Calculated properties

Pt in place of one Ni atom 5.2 Å below the ferromagnetic Ni(100) surface
functional: rev-vdW-DF2
z(Pt) − z(top atoms of clean surface): -5.16 Å
off-center displacement of Pt: 0.04 Å
d_min(Pt–Ni): 2.51 Å
AIM atomic charge q_Pt: -0.53 e
change in slab magnetic moment: -0.2 μ_B
maximum host-atom displacement: 0.09 Å